We ran r2SCAN+rVV10 on a 2D sheet of monoclinic Bi4Sb2STe8 (C2/m, No. 12) (1 monolayer) and found that its energy of cleavage is 0.29 J m-2.
When rhombohedral ScYLa2O6 (R3, No. 146) is calculated with SevenNet-l3i5+D3(BJ) (machine-learned potential), the formation energy is -3.56 eV/atom.
When monoclinic AgW3Ta (Cm, No. 8) is calculated with GGA-PBE, the electronic density of states near the Fermi level (within about 0.2 eV) is 0.652 states/eV per atom.
When the Al_Ge defect in hexagonal Ge3Sn3N8 (P-6, No. 174) (site fraction 1/6) is calculated with GGA-PBE (remark: doubtful), the net spin magnetisation per cell is 0.170 μB and the largest local magnetic moment (spin contribution) is 0.152 μB.
When the monoclinic SnGeSTe(010) surface (Cm, No. 8) (4.2 Å slab) is calculated with GGA-PBEsol, the conduction band minimum below the vacuum level is 3.86 eV.
When SnGeBi4Te8 (P-1) is calculated with HSE06@PBE, the calculated lowest direct band-gap energy E_dir is 0.763 eV.
When the (100) surface of HfTi3 (Imm2) (4.5 Å film) is calculated with GGA-PBE, the electron work function is 2.69 eV.
We ran optB86b-vdW on the V_C× defect (next to 6 Ta) in rhombohedral TaTiC2 (R-3m, No. 166) (32-atom simulation cell) and found that its electronic density of states near the Fermi level (within about 0.4 eV) is 0.294 states/eV per atom.
We ran GGA-PBEsol on the monoclinic K5RbCl6(010) surface (C2/m, No. 12) (6.7 Å slab) and found that its ⟨dNN⟩ is 3.088 Å, its film thickness t from the outermost nuclear positions is 4.445 Å and its shortest nearest-neighbor distance is 3.069 Å.
We ran GGA-PBE on the monoclinic RhSi(010) surface (P21/c, No. 14) (4.6 Å slab) and found that its electronic density of states near the Fermi level (within about 0.2 eV) is 0.428 states/eV per atom.
We ran GGA-PBEsol on monoclinic SnHfGe2O8 (P2/m, No. 10) and found that its mean Sn–neighbor distance (6 nearest neighbors) is 2.050 Å and its mean Ge–neighbor distance (6 nearest neighbors) is 1.929 Å.
We ran GGA-PBE on the tetragonal In2PAs(110) surface (I-42d, No. 122) (8.4 Å slab) and found that its IP is 5.05 eV.
When TaNb2C3 (P-3m1) is calculated with GGA-PBE, the electronic density of states near the Fermi level (within about 0.2 eV) is 0.343 states/eV per atom.
We ran GGA-PBEsol on cubic Ta2NaO6 (Fd-3m, No. 227) and found that its formation energy is -2.42 eV/atom.
When triclinic MoTaW12 (P-1, No. 2) is calculated with r²SCAN, the D_calc is 18.40 g cm⁻³, the ⟨dNN⟩ is 2.736 Å, the a-axis lattice constant is 5.263 Å, the cell parameter along the b axis is 5.263 Å, the c-axis lattice parameter is 9.409 Å and the mean Mo–neighbor distance (8 nearest neighbors) is 2.748 Å.
When cubic Na4KCs3Se4 (P-43m, No. 215) is calculated with PET-OMAD-S (machine-learned potential) (remark: doubtful: the cell and its end members may not have kept one structure), the ΔH_mix relative to KNaSe (F-43m) and CsNaSe (F-43m) is 5.571 meV atom⁻¹.
When rhombohedral InBNP (R3m, No. 160) is calculated with GGA-PBE, the mean atomic volume is 14.2 A^3/atom.
We ran GGA-PBEsol on the orthorhombic ZrHfC(100) surface (Pmn21, No. 31) (5.0 Å slab) and found that its electron work function is 3.37 eV.
We ran GGA-PBE on the (11-20) surface of In2PSb (R3m) (4.4 Å film) and found that its IP is 5.07 eV.
When the rock salt ZnO(001) surface (6.4 Å slab) is calculated with PW91, the conduction band minimum below the vacuum level is 4.31 eV. In the lab, ZnO (P63mc) shows an electron affinity of 4.3 eV (n-type).
We ran rev-vdW-DF2 on α-MoO3 (Pnma) and found that its CBM effective mass is 0.93 m₀.
We ran GGA-PBE on monoclinic Sn2Ge2C (Cm, No. 8) and found that its formation energy is 0.50 eV/atom.
We ran GGA-PBEsol on SrN2 (I4/mmm) and found that its calculated Eg is 0.00 eV.
We ran MACE-MPA-0 (machine-learned potential) on a neutral Sc vacancy in ScHfFe4 (F-43m) (24-atom cell, from the pure elements) and found that its defect formation enthalpy ΔHf is 2.88 eV.